Calculated properties

Ra2AuBi in Fm-3m, carriers: holes | a thermal average over PBEsol's bands (fitted to HSE06's, with spin-orbit coupling) | hole transport effective mass m*<sub>σ</sub> from HSE06 bands: 0.312 m0
KMgH<sub>3</sub> in Pm-3m | a thermal average over PBEsol's bands (fitted to HSE06's) | hole transport effective mass m*<sub>σ</sub> from HSE06 bands: 0.698 m0
zincblende ZnS | a thermal average over PBEsol's bands (fitted to HSE06's, with spin-orbit coupling) | hole transport effective mass m*<sub>σ</sub> from HSE06 bands: 0.884 m0
Au2S in Pbcm, carriers: holes | a thermal average over PBEsol's bands (fitted to HSE06's, with spin-orbit coupling) | hole transport effective mass m*<sub>σ</sub> from HSE06 bands: 0.426 m0
CsAgAu2S2 in C2/m | a thermal average over PBEsol's bands (fitted to HSE06's) | hole transport effective mass m*<sub>σ</sub> from HSE06 bands: 0.508 m0
LiMg<sub>2</sub>AlTe<sub>4</sub> in I-4, carriers: holes | a thermal average over PBEsol's bands (fitted to HSE06's, with spin-orbit coupling) | hole transport effective mass m*<sub>σ</sub> from HSE06 bands: 0.903 m0
antifluorite K<sub>2</sub>S, carriers: holes | a thermal average over PBEsol's bands (fitted to HSE06's, with spin-orbit coupling) | hole transport effective mass m*<sub>σ</sub> from HSE06 bands: 16.975 m0
rock-salt CaO in Fm-3m, carriers: holes | a thermal average over PBEsol's bands (fitted to HSE06's, with spin-orbit coupling) | hole transport effective mass m*<sub>σ</sub> from HSE06 bands: 1.590 m0
cubic perovskite LiBaH<sub>3</sub>, carriers: holes | a thermal average over PBEsol's bands (fitted to HSE06's) | hole transport effective mass m*<sub>σ</sub> from HSE06 bands: 0.391 m0
RbH in Pm-3m, carriers: holes | a thermal average over PBEsol's bands (fitted to HSE06's) | hole transport effective mass m*<sub>σ</sub> from HSE06 bands: 0.551 m0
NaLi<sub>2</sub>H<sub>3</sub> in P-3m1, carriers: holes | a thermal average over PBEsol's bands (fitted to HSE06's) | hole transport effective mass m*<sub>σ</sub> from HSE06 bands: 0.964 m0
cubic AlSb, carriers: holes | a thermal average over PBEsol's bands (fitted to HSE06's, with spin-orbit coupling) | hole transport effective mass m*<sub>σ</sub> from HSE06 bands: 0.394 m0
antifluorite Na<sub>2</sub>S in Fm-3m, carriers: holes | a thermal average over PBEsol's bands (fitted to HSE06's, with spin-orbit coupling) | hole transport effective mass m*<sub>σ</sub> from HSE06 bands: 3.454 m0
MgH2 in Pa-3, carriers: holes | a thermal average over PBEsol's bands (fitted to HSE06's) | hole transport effective mass m*<sub>σ</sub> from HSE06 bands: 0.695 m0
rocksalt LiH | a thermal average over PBEsol's bands (fitted to HSE06's) | hole transport effective mass m*<sub>σ</sub> from HSE06 bands: 0.498 m0
2H-WSeS, carriers: holes | a thermal average over PBEsol's bands (fitted to HSE06's) | hole transport effective mass m*<sub>σ</sub> from HSE06 bands: 0.703 m0
ZnBe<sub>2</sub>S<sub>3</sub> in Pmn2<sub>1</sub>, carriers: holes | a thermal average over PBEsol's bands (fitted to HSE06's) | hole transport effective mass m*<sub>σ</sub> from HSE06 bands: 0.645 m0